Q: What does MACE-MPA-0 (machine-learned potential) give for a (010) slab of ScTeSe (Cmcm) (21.7 Å film)?
A: The γ_surf is 0.40 J m⁻².

Task: estimate the DFT-PBEsol result for the (100) surface of PdAu (Pmma) (4.7 Å film).
Answer: work function 5.46 eV

Q: What does DFT-r2SCAN give for iridium-site zinc (next to 1 Cr and 11 Ir) in CrIr8 (I4/mmm) (1 in 24)?
A: The lattice parameter along the a axis is 8.104 Å, the lattice constant c is 3.810 Å, the average bond length at the dopant site (12 nearest neighbors) is 2.733 Å and the relative change in volume per atom is -0.023 %.

Task: estimate the DFT-HSE06 result for the (010) surface of SrLaAgSTe2 (Cmcm) (21.6 Å film).
Answer: γ_surf 0.49 J m⁻²

Task: estimate the DFT (LDA) result for chromium-site nickel (site 2 of 3) in Cr5B6 (Cmmm) (1 in 20) (remark: doubtful: it includes the strain energy of another functional's geometry).
Answer: substitution energy E_sub 0.89 eV

Q: What does DFT-r2SCAN give for Ca substituting for K in K2AuBr4 (P4/mmm) (1 in 8)?
A: The lattice parameter along the a axis is 7.495 Å, the lattice constant c is 4.182 Å, the average bond length at the dopant site (8 nearest neighbors) is 3.120 Å and the relative change in volume per atom is -2.226 %.

Q: What does r²SCAN+SOC give for the (100) surface of Cd5STe4 (I-4m2) (6.8 Å film) (remark: doubtful: it includes the strain energy of another functional's geometry)?
A: The γ_surf is 0.31 J m⁻².

Task: estimate the DFT-PBEsol result for the (101) surface of Sr2SbBr (I41/amd) (11.6 Å film).
Answer: E_vac − E_VBM 2.99 eV

Q: What does DFT-PBEsol give for neutral magnesium on the silicon site in BaMg4GeSi2 (P4/mmm) (32-atom cell, from the pure elements)?
A: The formation energy is 1.59 eV.

Q: What does SG4 give for a (010) slab of MgHgZnS3 (Imm2) (4.0 Å film) (remark: doubtful: it includes the strain energy of another functional's geometry)?
A: The γ_surf is 0.32 J m⁻².

Task: estimate the DFT-r2SCAN result for tantalum-site molybdenum in M'-type yttrium tantalate (1 in 4).
Answer: total magnetic moment per cell 1 μ_B

Q: What does mBEEF give for Nb2Pd (P4/nmm)?
A: The density of states within about 0.4 eV of the Fermi energy is 0.803 states/eV per atom.

Task: estimate the DFT-r2SCAN result for a neutral vacancy on the copper sublattice in CaCuSb (P63/mmc) (24-atom cell).
Answer: density of states within about 0.4 eV of the Fermi energy 0.154 states/eV per atom

Q: What does DFT-PBEsol give for ScAg3P2O8 (C2/m)?
A: The V/N is 12.5 Å³ per atom.

Task: estimate the SCAN+rVV10 result for oxygen-site sulfur in H4CrO2Cl2 (C2/m) (1 in 6) (remark: not the ground state).
Answer: total magnetic moment per cell 12 μ_B and max. atomic spin moment ms 3.716 μ_B

Q: What does DFT-r2SCAN give for Nb substituting for Ta (site 1 of 2) in TaWMoP3 (P-6m2) (1 in 6)?
A: The substitution energy E_sub is -0.26 eV.

Task: estimate the r²SCAN+D3(BJ)-ATM result for a (0001) slab of MgCu2Zn4 (R-3m) (12.4 Å film).
Answer: density of states within about 0.2 eV of the Fermi energy 0.285 states/eV per atom

Task: estimate the DFT-PBEsol result for HfTi4C2N3 (I4mm).
Answer: elastic tensor component C33 568.3 GPa, elastic tensor component C44 172.9 GPa, Poisson's ratio (Voigt–Reuss–Hill average) 0.208, longitudinal acoustic velocity (polycrystalline average) 8.662 km s⁻¹, polycrystalline transverse sound velocity 5.258 km s⁻¹ and θD from the mean sound velocity 801.5 K

Task: estimate the DFT-r2SCAN result for Mg2Au9 (C2/m).
Answer: V/N 17.4 Å³ per atom

Q: What does r²SCAN+D3(BJ) give for ordered K2.5Li0.5Sb (R-3m)?
A: The V/N is 36.6 Å³ per atom.

Q: What does HSE12s+SOC give for a (110) slab of Rb2HgO2 (I4/mmm) (8.7 Å film)?
A: The electron affinity χ is 1.20 eV.

Task: estimate the r²SCAN+rVV10+SOC result for indium-site zinc in InGa3N2Sb2 (C2) (1 in 4) (remark: doubtful: it includes the strain energy of another functional's geometry).
Answer: substitution energy E_sub 0.34 eV

Task: estimate the DFT-PBEsol result for a (100) film of dinickel silicide (about 8 Å thick, with Pd for the outermost Ni).
Answer: work function 4.86 eV

Q: What does rMS-RPBEl give for a (110) slab of FeNiCu2 (P4mm) (7.1 Å film) (remark: doubtful: it includes the strain energy of another functional's geometry)?
A: The γ_surf is 1.94 J m⁻².